First-principles data

Task: estimate the r2SCAN+rVV10 result for CoRhTe4 (No. 10).
Answer: position of the reflectivity dip 680 nm and reflectance R(λ_dip) 50 %

Q: What does r2SCAN+rVV10 give for KTa2Te4 (No. 12)?
A: The position of the reflectivity dip is 700 nm and the reflectance R(λ_dip) is 28 %.

Task: estimate the r²SCAN result for HfZrAu6 (Pmm2).
Answer: position of the reflectivity dip 410 nm and reflectance R(λ_dip) 39 %

Q: What does r²SCAN give for Y2CuZn7 (P-4m2)?
A: The position of the reflectivity dip is 430 nm and the reflectance R(λ_dip) is 37 %.

Task: estimate the r²SCAN result for SrAu (No. 63).
Answer: position of the reflectivity dip 500 nm and reflectance R(λ_dip) 31 %

Task: estimate the r²SCAN result for TmOsB4 (No. 55).
Answer: position of the reflectivity dip 690 nm and reflectance R(λ_dip) 37 %

Task: estimate the r²SCAN result for Fe2NiRh (Cmmm).
Answer: position of the reflectivity dip 650 nm and reflectance R(λ_dip) 57 %

Q: What does r²SCAN give for Sr2NbO4 (I4/mmm)?
A: The position of the reflectivity dip is 630 nm and the reflectance R(λ_dip) is 5 %.

Q: What does r²SCAN give for Cu2AuGaSe4 (I-42m)?
A: The position of the reflectivity dip is 610 nm and the reflectance R(λ_dip) is 3 %.

Task: estimate the r²SCAN result for Mg3Ga (P63/mmc).
Answer: position of the reflectivity dip 650 nm and reflectance R(λ_dip) 76 %

Q: What does r²SCAN give for Nb5Pt3O (No. 193)?
A: The position of the reflectivity dip is 460 nm and the reflectance R(λ_dip) is 50 %.

Task: estimate the r2SCAN+rVV10 result for Na2HfSnSe4 (No. 10).
Answer: position of the reflectivity dip 450 nm and reflectance R(λ_dip) 24 %

Q: What does r2SCAN+rVV10 give for La2YZrAs4 (No. 10)?
A: The position of the reflectivity dip is 420 nm and the reflectance R(λ_dip) is 35 %.

Task: estimate the r²SCAN result for shandite-type Ni3Pb2Se2 (R-3m).
Answer: position of the reflectivity dip 700 nm and reflectance R(λ_dip) 48 %

Task: estimate the r²SCAN result for η-carbide-type Zr4Pt2O.
Answer: position of the reflectivity dip 530 nm and reflectance R(λ_dip) 44 %

Task: estimate the r²SCAN result for LiLa2Pt4Ge3 (No. 115).
Answer: position of the reflectivity dip 410 nm and reflectance R(λ_dip) 35 %

Q: What does r²SCAN give for La2InGa (No. 225)?
A: The position of the reflectivity dip is 650 nm and the reflectance R(λ_dip) is 57 %.

Task: estimate the r²SCAN result for NiZrSe2 (P2/m).
Answer: position of the reflectivity dip 490 nm and reflectance R(λ_dip) 39 %

Q: What does r²SCAN give for Pa2MgIr2 (No. 127)?
A: The position of the reflectivity dip is 400 nm and the reflectance R(λ_dip) is 48 %.

Task: estimate the r²SCAN result for Hg2PaF6 (No. 162).
Answer: position of the reflectivity dip 660 nm and reflectance R(λ_dip) 3 %

Task: estimate the r²SCAN result for BaSrCa2Pt (No. 123).
Answer: position of the reflectivity dip 530 nm and reflectance R(λ_dip) 42 %

Q: What does r²SCAN give for Ca4TiTa3N8 (R-3m)?
A: The position of the reflectivity dip is 690 nm and the reflectance R(λ_dip) is 13 %.

Q: What does r²SCAN give for Sr8Cu3In4N5 (Immm)?
A: The position of the reflectivity dip is 500 nm and the reflectance R(λ_dip) is 42 %.

Task: estimate the r²SCAN result for BaSc2Sn2O (P4/mmm).
Answer: position of the reflectivity dip 410 nm and reflectance R(λ_dip) 36 %

Q: What does r²SCAN give for La3Ir2Si4 (No. 12)?
A: The position of the reflectivity dip is 570 nm and the reflectance R(λ_dip) is 41 %.

Q: What does r²SCAN give for Cu9ZnAl2 (No. 123)?
A: The position of the reflectivity dip is 510 nm and the reflectance R(λ_dip) is 41 %.

Task: estimate the r²SCAN result for Sc5Pt3 (No. 193).
Answer: position of the reflectivity dip 390 nm and reflectance R(λ_dip) 35 %

Task: estimate the r²SCAN result for Pd3InAl2 (P4/mmm).
Answer: position of the reflectivity dip 490 nm and reflectance R(λ_dip) 36 %

Q: What does r²SCAN give for BaSrPdAu (No. 38)?
A: The position of the reflectivity dip is 530 nm and the reflectance R(λ_dip) is 41 %.

Q: What does r²SCAN give for ScIrCuIn (No. 216)?
A: The position of the reflectivity dip is 500 nm and the reflectance R(λ_dip) is 40 %.

Task: estimate the r²SCAN result for RhAs4 (No. 14).
Answer: position of the reflectivity dip 660 nm and reflectance R(λ_dip) 42 %

Task: estimate the r²SCAN result for CePd2Si2 (No. 139).
Answer: position of the reflectivity dip 420 nm and reflectance R(λ_dip) 31 %